Calculated properties

Formula, Symmetry, Case, Method, Result, measured
VSnSSe3, Pm, -, DFT (PBE), density of states within about 0.2 eV of the Fermi level 0.513 states/eV per atom; spin polarisation near the Fermi level 55.55 %; largest spin moment on one atom 1.007 μB, -
PbSb2Te4, -, two-dimensional crystal, DFT (PBEsol), lattice constant a 4.306 Å; mean distance to the nearest neighbour 3.056 Å; height between the outermost atoms 11.11 Å, -
CdIn, Pmmn, -4.5% biaxial (001) strain at constant perpendicular cell length, DFT (PBEsol), mean distance to the nearest neighbour 3.037 Å; shortest distance from In to its first shell of neighbours 3.072 Å; longest distance from In to its first shell of neighbours 3.350 Å, -
vanadium diselenide (VSe2), -, "two-dimensional crystal, isotropic in-plane strain of -1%", rSCAN, ionization energy 5.9 eV, -
Zn2PBr, P-6m2, -, SevenNet-0 (machine-learned potential), bulk modulus 54 GPa, -
Ba2ZrSnO6, Fm-3m, -, optB88-vdW, mean electron mass 0.45 m_e, -
Ni3ZnC, Pm-3m, -, DFT-LDA, energy of formation -0.1 eV/atom, -
Ni3Cu3In2, R-3m, -, DFT-LDA, density of states within about 0.2 eV of the Fermi level 0.537 states/eV per atom, -
Sn3PtSe8, P-3m1, -1.6% isotropic strain within the (0001) plane, r2SCAN+rVV10, computed smallest direct gap 1.198 eV, -
Mg4TeO7, F-43m, -, MACE-MPA-0 (machine-learned potential), shear modulus (Hill average) 39.74 GPa; Young's modulus (Hill average) 105.9 GPa; elastic constant C11 133.2 GPa; elastic constant C12 91.31 GPa; elastic constant C44 60.90 GPa; Poisson's ratio (Hill average) 0.332, -
zinc rhodium oxide spinel, -, -, HSE06 hybrid DFT, computed smallest direct gap 2.922 eV, "band gap = 2.2 eV (spinel, approximate)"
Ge2TiZrO6, P4/mmm, -, SevenNet-l3i5 (machine-learned potential), elastic constant C44 39.79 GPa; Poisson's ratio (Hill average) 0.337; longitudinal speed of sound in a polycrystal 7.137 km/s; transverse speed of sound in a polycrystal 3.540 km/s; elastic Debye temperature 505.1 K, -
cesium iodide (CsI), Fm-3m, +1.5% isotropic strain within the (001) plane, MACE-MPA-0 (machine-learned potential), "energy relative to the unstrained cell 2.066 meV/atom; mean in-plane stress, positive in tension 0.364 GPa", -
Ho7Ni4In13, P4/m, -, DFT (PBE), lattice constant a 11.20 Å; lattice constant c 4.438 Å, -
PZT 50/50 (Pb2ZrTiO6), Amm2, -, DFT (PBEsol), longest distance from Pb to its first shell of neighbours 2.979 Å, -
ordered Ta1.5Nb1.5C2, P3m1, -, DFT (PBEsol), computed band gap 0.0 eV, -